Computed values

Within HSE06+SOC, p-type transport in zinc tantalate (ZnTa2O6) (space group P42/mnm, tetragonal) is found to have a peak τ-scaled power factor σS²/τ at room temperature of 5.7 ×10¹⁰ W/(m K² s), a peak τ-scaled power factor σS²/τ at 600 K of 20 ×10¹⁰ W/(m K² s) and a peak τ-scaled power factor σS²/τ at 900 K of 34 ×10¹⁰ W/(m K² s).

AlBaInTe4 (space group P4/nbm, tetragonal) was studied in r²SCAN+rVV10, where its √⟨u_c²⟩ of Ba at 298 K equals 0.160 angstrom, its rms displacement of Ba perpendicular to c at 298 K equals 0.122 angstrom, its √⟨u_c²⟩ of In at 298 K equals 0.098 angstrom, its rms displacement of In perpendicular to c at 298 K equals 0.142 angstrom, its √⟨u_c²⟩ of Al at 298 K equals 0.109 angstrom and its rms displacement of Al perpendicular to c at 298 K equals 0.129 angstrom.

Within r²SCAN, scheelite-type yttrium orthovanadate (T/K = 600) is found to have a median mean free path (MFP) of heat-conducting phonons of 9.6 nm, a median heat-carrier speed of 3.4 km/s and a τ_median of heat-conducting phonons of 2.5 ps.

P-type transport in magnesium chromate (MgCrO4) (space group Cmcm, orthorhombic) was studied in r²SCAN+SOC, where its thermopower S with 1e+18 carriers/cm³ at 600 K equals 745 μV/K, its thermopower S with 1e+19 carriers/cm³ at 600 K equals 547 μV/K, its thermopower S with 1e+20 carriers/cm³ at 600 K equals 351 μV/K and its thermopower S with 1e+21 carriers/cm³ at 600 K equals 175 μV/K.